Computed values

formula	method	result
N diffusing via the O-Si⁴⁺-O path in amorphous SiO₂ at a strain of +4.5% (model A, site 59, Si-O-Si bond angles of 133° and 174°)	hybrid DFT (HSE06)	formation energy E_f relative to the atom in bulk crystalline Si 2.55 eV; total-energy change for the migration step 1.16 eV
oxygen on a monolayer of Ti on Pt on Ti(0001)	PET-MAD (a learned potential)	O chemisorption energy at 1/4 ML -7.22 eV; adsorption energy of oxygen on increasing the coverage from 1/4 to 1/2 ML -7.03 eV; oxygen adsorption energy for the coverage step from 1/2 to 1 ML -6.37 eV; perpendicular O vibrational frequency at 1/4 ML 464 1/cm
a Σ3(112) grain boundary in Ir with O in hole 1	DFT (r2SCAN)	excess volume per unit area 0.594 Å; area-specific resistance 0.6624 fΩ m²
(10-11) grain boundary in Ru with O substituted at the small-volume site	DFT (r2SCAN)	average segregation energy per defect -1.46 eV; interfacial energy of the grain boundary -1.20 J m⁻²; excess volume per unit area 0.660 Å; area-specific resistance 0.5426 fΩ m²
Ge-site As impurity in the amorphous overlayer of Ti₀.₆₂(Si,Ge)0.38/Si₀.₅Ge₀.₅ contact sample #2 (site #2, neighbors Ti ×4, Ge ×1, Si ×1)	PET-MAD (a learned potential, unrelaxed)	bulk-to-site segregation energy -0.898 eV
Sb-for-Ge substitution at plane 4, site 1 (4-fold coordinated by Ge) in a-Ti₀.₅₀Ge₀.₅₀-on-Ge contact sample 1	a tunnelling model on r²SCAN (VASP, relaxed, k points: 4, spin orbit: False)	log₁₀(ρ_c in Ω·cm²) -9.60
substitutional S on Si site 1 (2 Ge and 2 Si neighbors) in layer 1 of the a-Ti₀.₅₀(Si,Ge)0.50/Si₀.₅Ge₀.₅ interface (sample 11)	a tunnelling model on r²SCAN (VASP, relaxed)	log₁₀(ρ_c in Ω·cm²) -8.94
chemisorbed oxygen on two monolayers of Re on Ta(110) at -3% strain	PET-MAD (a learned potential)	O chemisorption energy at 1/4 ML -4.96 eV; adsorption energy of oxygen on increasing the coverage from 1/4 to 1/2 ML -4.58 eV; oxygen adsorption energy for the coverage step from 1/2 to 1 ML -3.85 eV; perpendicular O vibrational frequency at 1/4 ML 527 1/cm
antimony dopant replacing germanium at site 3 of atomic plane 4 (coordinated by 1 Ge and 3 Si) at the interface between Si₀.₅Ge₀.₅ and amorphous Ti₀.₅₀(Si,Ge)0.50, sample 2	HSE06 + SOC	bulk-to-site segregation energy -0.393 eV; change in electron barrier height (ΔΦ_B,n) -0.523 eV
oxygen on a monolayer of Al on Pt(111)	HSE06 (our DFT code)	O chemisorption energy at 1/4 ML -4.57 eV; adsorption energy of oxygen on increasing the coverage from 1/4 to 1/2 ML -4.95 eV; oxygen adsorption energy for the coverage step from 1/2 to 1 ML -5.39 eV; work-function change Δφ at 1/4 monolayer 0.09 eV
arsenic replacing silicon at site 1 (surrounded by 1 Co and 3 Si) in atomic plane 1 of sample 2 of an amorphous Co₀.₅₀Si₀.₅₀ contact on silicon	a tunnelling model on r²SCAN (VASP, relaxed, force limit: 0.01)	log₁₀(ρ_c in Ω·cm²) -9.08
(21-30) grain boundary in Ru with interstitial C at site 2	LDA (SIESTA, unrelaxed, minimal basis)	area-specific resistance 0.4432 fΩ m²